Relaxed structures from a DFT study of a recoiling Ga atom in GaSb (F-43m); bonded to 4 Sb, 144-atom cell at 0 K, 46° from pointing at a bonded neighbour, on a line that passes 1.2 Å from the Sb atom 4.9 Å ahead

They can include metastable forms, forms that only their symmetry keeps from distorting, and reference structures, such as a clean host or a free molecule. Many lattices were held, and may come from another functional. Learned potentials proposed many of the starting structures, and made any amorphous part.

A supercell after a recoil (72 Ga and 72 Sb atoms), relaxed in r2SCAN:
144
Lattice="12.2667 -9.2 -9.2 12.2667 -9.2 9.2 -12.2667 -9.2 9.2" pbc="T T T"
Sb 10.624 -10.698 -7.624
Ga 12.164 -12.252 -6.107
Ga 9.059 -9.141 -6.126
Sb 7.549 -10.726 -4.622
Sb 13.742 -10.727 -4.603
Sb 16.777 -13.783 -4.526
Ga 5.836 -9.224 -3.272
Ga 9.09 -12.301 -3.122
Ga 6.036 -15.31 -3.007
Ga 12.16 -15.304 -3.011
Ga 18.292 -15.303 -2.955
Ga 15.231 -12.239 -3.002
Sb 7.335 -7.476 -2.003
Sb 10.801 -10.868 -1.677
Sb 10.607 -16.847 -1.496
Sb 7.592 -13.769 -1.491
Sb 13.674 -13.759 -1.469
Sb 4.493 -10.68 -1.499
Sb 4.524 -4.597 -1.508
Sb 4.557 -16.846 -1.429
Sb 16.734 -16.819 -1.433
Ga 9.037 -9.148 -1.024
Ga 6.051 -12.22 0.015
Ga 6.087 -6.169 0.019
Ga 2.993 -3.065 0.026
Ga 6.081 -18.394 0.074
Ga 12.101 -18.378 0.058
Ga 18.275 -18.368 0.067
Ga 24.456 -18.384 0.054
Ga 3.007 -15.307 0.071
Ga 9.099 -15.317 0.063
Ga 15.255 -15.231 0.111
Ga -0.083 -12.235 0.07
Ga 2.963 -9.15 0.053
Ga -0.085 -6.126 0.081
Ga 12.265 -12.211 0.201
Sb 8.442 -8.416 1.311
Ga 13.535 -10.515 1.433
Sb 13.637 -16.821 1.538
Sb 4.543 -19.949 1.572
Sb 10.605 -19.929 1.592
Sb 16.732 -19.919 1.571
Sb 1.462 -16.846 1.579
Sb 7.587 -16.85 1.615
Sb 19.764 -16.786 1.584
Sb -1.635 -13.762 1.582
Sb 4.535 -13.755 1.599
Sb 10.663 -13.814 1.596
Sb 1.445 -10.699 1.596
Sb -1.628 -7.664 1.611
Sb 4.532 -7.678 1.605
Sb 1.465 -4.584 1.588
Sb 16.499 -13.547 1.742
Sb 7.426 -10.951 1.939
Ga 15.143 -18.37 3.037
Ga 18.157 -15.183 3.019
Ga -3.19 -12.181 3.049
Ga 6.062 -21.486 3.122
Ga 12.166 -21.442 3.129
Ga 3.011 -18.397 3.081
Ga 9.12 -18.378 3.146
Ga -0.084 -15.304 3.087
Ga 6.053 -15.308 3.14
Ga 2.961 -12.248 3.134
Ga -3.207 -6.16 3.104
Ga 2.991 -6.123 3.13
Ga 12.234 -15.264 3.182
Ga -0.094 -9.193 3.151
Ga 9.215 -12.371 3.266
Ga 12.464 -9.402 3.325
Ga 5.895 -9.23 3.314
Sb 16.629 -16.788 4.522
Sb -4.768 -13.669 4.538
Sb 13.85 -13.59 4.482
Sb 16.766 -22.988 4.647
Sb 4.497 -16.85 4.65
Sb -1.627 -16.838 4.592
Sb -1.637 -4.631 4.59
Sb 7.568 -19.914 4.664
Sb 13.701 -19.908 4.654
Sb 10.66 -16.839 4.671
Sb 1.427 -13.794 4.656
Sb 7.578 -13.831 4.738
Sb -1.647 -10.729 4.658
Sb -4.739 -7.679 4.657
Sb 1.434 -7.644 4.669
Sb 7.55 -7.644 4.721
Sb 10.671 -22.871 4.801
Sb 4.377 -10.75 4.804
Sb 10.659 -10.733 4.754
Ga -3.153 -15.163 5.964
Ga -0.029 -18.353 6.085
Ga 15.163 -15.218 6.114
Ga -6.336 -12.164 6.101
Ga 12.188 -24.505 6.249
Ga 15.239 -21.449 6.185
Ga 6.024 -18.386 6.184
Ga 12.179 -18.373 6.202
Ga 9.125 -15.352 6.243
Ga 2.953 -15.331 6.192
Ga -0.121 -12.275 6.196
Ga 6.021 -12.268 6.232
Ga 12.247 -12.304 6.18
Ga -3.186 -9.19 6.179
Ga 9.089 -9.185 6.234
Ga 9.074 -21.377 6.282
Ga 2.891 -9.155 6.288
Sb 10.63 -26.049 7.748
Sb 4.494 -19.908 7.731
Sb 1.452 -16.896 7.74
Sb 7.556 -16.874 7.736
Sb 13.711 -16.814 7.704
Sb -1.666 -13.826 7.721
Sb 4.481 -13.811 7.742
Sb 10.666 -13.799 7.74
Sb -4.721 -10.733 7.692
Sb 7.545 -10.718 7.748
Sb 13.723 -10.712 7.726
Sb 7.537 -22.953 7.771
Sb 13.731 -22.97 7.758
Sb 10.645 -19.875 7.772
Sb 1.368 -10.726 7.76
Ga -0.115 -15.369 9.249
Ga -3.194 -12.261 9.242
Ga 9.113 -12.249 9.243
Ga 9.088 -24.501 9.264
Ga 5.937 -21.481 9.323
Ga 2.942 -18.469 9.344
Ga 9.089 -18.365 9.285
Ga 6.021 -15.341 9.267
Ga 2.937 -12.264 9.255
Sb 7.505 -19.88 10.764
Sb 4.498 -16.876 10.805
Sb -4.646 -13.836 10.805
Sb 1.416 -13.807 10.796
Sb 7.571 -13.8 10.764
Sb -1.267 -16.756 11.239
Ga 2.958 -15.348 12.336
Ga 6.012 -12.272 12.273
Ga 5.936 -18.45 12.398
Ga -3.094 -15.211 12.519
Sb 4.259 -20.073 13.697
Sb 1.52 -16.849 13.996
Ga 3.103 -18.426 15.42

A supercell after a recoil (72 Ga and 72 Sb atoms), relaxed in r2SCAN:
144
Lattice="12.2667 -9.2 -9.2 12.2667 -9.2 9.2 -12.2667 -9.2 9.2" pbc="T T T"
Sb 10.64 -10.725 -7.605
Ga 12.192 -12.232 -6.055
Ga 9.14 -9.151 -6.065
Sb 10.659 -13.764 -4.51
Sb 16.765 -13.732 -4.504
Sb 7.702 -10.706 -4.466
Sb 13.72 -10.7 -4.512
Ga 6.061 -15.313 -3.026
Ga 12.176 -15.286 -2.962
Ga 18.33 -15.256 -2.993
Ga 6.092 -9.181 -3.02
Ga 9.28 -12.194 -2.862
Ga 15.243 -12.206 -2.917
Ga 12.207 -9.168 -2.939
Sb 4.501 -16.871 -1.526
Sb 10.634 -16.856 -1.477
Sb 16.834 -16.875 -1.506
Sb 7.629 -13.795 -1.502
Sb 4.494 -10.678 -1.51
Sb 7.612 -7.627 -1.495
Sb 4.517 -4.566 -1.498
Sb 13.736 -13.778 -1.406
Sb 10.974 -10.801 -1.233
Ga 5.91 -12.387 -0.104
Ga 9.412 -8.995 -0.123
Ga 6.04 -18.36 0.037
Ga 18.42 -18.354 0.014
Ga 24.414 -18.416 0.029
Ga 2.867 -15.429 -0.013
Ga 15.307 -15.36 0.016
Ga 6.083 -6.085 0.048
Ga 2.989 -3.027 0.047
Ga 12.151 -18.364 0.098
Ga 9.132 -15.315 0.065
Ga 2.973 -9.168 0.055
Ga 12.774 -12.243 0.625
Sb 4.39 -13.924 1.52
Sb 4.524 -19.902 1.585
Sb 10.57 -19.892 1.592
Sb 16.895 -19.85 1.6
Sb 1.391 -16.907 1.585
Sb 7.585 -16.848 1.596
Sb 13.731 -16.843 1.59
Sb 19.879 -16.806 1.592
Sb -1.595 -13.771 1.594
Sb 10.741 -13.799 1.566
Sb 16.738 -13.78 1.575
Sb 1.452 -10.705 1.588
Sb -1.607 -7.61 1.59
Sb 4.5 -7.599 1.564
Sb 1.458 -4.555 1.594
Sb 6.709 -11.63 2.264
Sb 8.652 -9.693 2.292
Ga 14.768 -12.279 2.646
Ga 6.039 -21.441 3.14
Ga 12.161 -21.399 3.101
Ga 2.971 -18.391 3.126
Ga 15.278 -18.366 3.11
Ga -0.081 -15.325 3.137
Ga 6.025 -15.336 3.108
Ga 18.305 -15.284 3.118
Ga 2.967 -12.291 3.091
Ga -3.149 -12.226 3.102
Ga -0.07 -9.14 3.116
Ga -3.156 -6.106 3.146
Ga 18.404 -21.405 3.165
Ga 9.038 -18.4 3.186
Ga 12.149 -15.378 3.166
Ga 2.982 -6.073 3.15
Ga 9.354 -12.422 3.325
Ga 5.892 -9.051 3.275
Sb 10.999 -10.585 4.42
Sb 13.715 -19.892 4.635
Sb 13.727 -13.818 4.608
Sb -4.7 -13.739 4.631
Sb -1.618 -10.671 4.625
Sb -4.717 -7.667 4.637
Sb 10.639 -22.92 4.663
Sb 16.834 -22.91 4.68
Sb 7.475 -19.896 4.748
Sb 4.503 -16.855 4.674
Sb 10.624 -16.904 4.687
Sb -1.603 -16.844 4.694
Sb 16.817 -16.849 4.655
Sb 7.587 -13.854 4.728
Sb 1.444 -13.781 4.672
Sb 4.424 -10.737 4.727
Sb 1.446 -7.607 4.678
Sb 7.651 -7.571 4.66
Ga -6.364 -12.21 6.042
Ga 12.169 -24.505 6.14
Ga 12.235 -12.252 6.132
Ga 9.281 -9.197 6.058
Ga 9.091 -21.409 6.209
Ga 15.236 -21.423 6.172
Ga 12.19 -18.393 6.208
Ga -3.159 -15.268 6.166
Ga 3.017 -15.288 6.202
Ga 15.276 -15.318 6.172
Ga -0.085 -12.189 6.157
Ga 6.087 -12.218 6.214
Ga -3.175 -9.175 6.174
Ga 2.925 -9.158 6.237
Ga 5.888 -18.397 6.343
Ga 9.122 -15.385 6.253
Sb -4.781 -10.7 7.636
Sb 10.653 -26.025 7.703
Sb 13.704 -22.98 7.685
Sb 10.641 -19.899 7.745
Sb 13.719 -16.829 7.714
Sb 10.668 -13.762 7.692
Sb -1.647 -13.681 7.672
Sb 4.538 -13.738 7.737
Sb 7.699 -10.687 7.66
Sb 13.73 -10.701 7.695
Sb 7.554 -22.912 7.756
Sb 7.545 -16.877 7.77
Sb 1.474 -16.788 7.751
Sb 1.422 -10.695 7.766
Sb 4.252 -19.809 7.994
Ga 0.045 -15.059 9.141
Ga 9.119 -24.47 9.248
Ga 12.19 -21.443 9.247
Ga 12.195 -15.28 9.246
Ga 9.13 -12.264 9.246
Ga -3.219 -12.195 9.199
Ga 5.968 -21.39 9.277
Ga 9.108 -18.374 9.299
Ga 6.03 -15.304 9.27
Ga 3.062 -12.152 9.279
Ga 2.506 -18.31 9.734
Sb -1.374 -16.621 10.673
Sb 7.556 -19.899 10.804
Sb 4.474 -16.812 10.808
Sb -4.67 -13.75 10.786
Sb 7.592 -13.777 10.797
Sb 1.532 -13.653 10.808
Ga 0.527 -18.269 11.716
Ga 5.965 -18.394 12.323
Ga -3.057 -15.264 12.268
Ga 3.041 -15.223 12.359
Sb 4.258 -19.997 13.594
Sb 1.479 -16.81 13.795
Ga 2.987 -18.396 15.293
